{"compound": "Pd3V2S8", "space_group": "Pbam", "method": "r²SCAN", "average atomic basin volume of palladium from Bader analysis [Å³]": 16.2, "average atomic basin volume of vanadium from Bader analysis [Å³]": 8.6, "average atomic basin volume of sulfur from Bader analysis [Å³]": 23.2}
{"compound": "C9H14N2O2", "space_group": "P21", "method": "r2SCAN+rVV10", "average atomic basin volume of carbon from Bader analysis [Å³]": 7.3, "average atomic basin volume of hydrogen from Bader analysis [Å³]": 6.3, "average atomic basin volume of oxygen from Bader analysis [Å³]": 18.4, "average atomic basin volume of nitrogen from Bader analysis [Å³]": 11.8}
{"compound": "Sc2V2Ge2C", "space_group": "I4/mmm", "method": "r²SCAN", "average atomic basin volume of scandium from Bader analysis [Å³]": 11.6, "average atomic basin volume of vanadium from Bader analysis [Å³]": 10.2, "average atomic basin volume of germanium from Bader analysis [Å³]": 27.5, "average atomic basin volume of carbon from Bader analysis [Å³]": 11.7}
{"compound": "Y2SeS", "space_group": "R3m", "method": "r²SCAN", "average atomic basin volume of yttrium from Bader analysis [Å³]": 16.4, "average atomic basin volume of selenium from Bader analysis [Å³]": 31.2, "average atomic basin volume of sulfur from Bader analysis [Å³]": 26.9}
{"compound": "PbMnPuO5", "space_group": "P-1", "method": "r2SCAN+U", "average atomic basin volume of lead from Bader analysis [Å³]": 24.0, "average atomic basin volume of manganese from Bader analysis [Å³]": 11.9, "average atomic basin volume of plutonium from Bader analysis [Å³]": 14.2, "average atomic basin volume of oxygen from Bader analysis [Å³]": 15.1}
{"compound": "Ag3Au3In", "space_group": "P63/m", "method": "r²SCAN", "average atomic basin volume of silver from Bader analysis [Å³]": 16.8, "average atomic basin volume of gold from Bader analysis [Å³]": 19.3, "average atomic basin volume of indium from Bader analysis [Å³]": 17.0}
{"compound": "C13H20BNO2", "space_group": "P-1", "method": "r2SCAN+rVV10", "average atomic basin volume of carbon from Bader analysis [Å³]": 9.5, "average atomic basin volume of hydrogen from Bader analysis [Å³]": 6.5, "average atomic basin volume of boron from Bader analysis [Å³]": 1.6, "average atomic basin volume of oxygen from Bader analysis [Å³]": 14.0, "average atomic basin volume of nitrogen from Bader analysis [Å³]": 9.5}
{"compound": "NiBr3", "space_group": "R-3", "method": "r2SCAN+U+rVV10", "average atomic basin volume of nickel from Bader analysis [Å³]": 10.3, "average atomic basin volume of bromine from Bader analysis [Å³]": 30.2}
{"compound": "FeCo", "space_group": "Cmmm", "method": "r²SCAN", "average atomic basin volume of iron from Bader analysis [Å³]": 11.1, "average atomic basin volume of cobalt from Bader analysis [Å³]": 11.7}
{"compound": "Mg3Zn9Ga2", "space_group": "Immm", "method": "r²SCAN", "average atomic basin volume of magnesium from Bader analysis [Å³]": 6.6, "average atomic basin volume of zinc from Bader analysis [Å³]": 18.9, "average atomic basin volume of gallium from Bader analysis [Å³]": 19.3}
{"compound": "rock-salt InTe", "method": "r2SCAN+rVV10", "average atomic basin volume of indium from Bader analysis [Å³]": 22.9, "average atomic basin volume of tellurium from Bader analysis [Å³]": 36.4}
{"compound": "Pd8Sn2P", "space_group": "C2/m", "method": "r²SCAN", "average atomic basin volume of palladium from Bader analysis [Å³]": 16.4, "average atomic basin volume of tin from Bader analysis [Å³]": 15.8, "average atomic basin volume of phosphorus from Bader analysis [Å³]": 12.3}
{"compound": "HgOs2F11", "space_group": "C2/m", "method": "r²SCAN", "average atomic basin volume of mercury from Bader analysis [Å³]": 26.9, "average atomic basin volume of osmium from Bader analysis [Å³]": 10.6, "average atomic basin volume of fluorine from Bader analysis [Å³]": 14.8}
{"compound": "Y2ScAs3", "space_group": "P-3m1", "method": "r²SCAN", "average atomic basin volume of yttrium from Bader analysis [Å³]": 15.4, "average atomic basin volume of scandium from Bader analysis [Å³]": 11.4, "average atomic basin volume of arsenic from Bader analysis [Å³]": 32.5}
{"compound": "ScPd2Cu2", "space_group": "C2/m", "method": "r²SCAN", "average atomic basin volume of scandium from Bader analysis [Å³]": 9.9, "average atomic basin volume of palladium from Bader analysis [Å³]": 18.1, "average atomic basin volume of copper from Bader analysis [Å³]": 13.4}
{"compound": "Ba4AuN", "space_group": "Cmcm", "method": "r²SCAN", "average atomic basin volume of barium from Bader analysis [Å³]": 44.5, "average atomic basin volume of gold from Bader analysis [Å³]": 51.3, "average atomic basin volume of nitrogen from Bader analysis [Å³]": 23.6}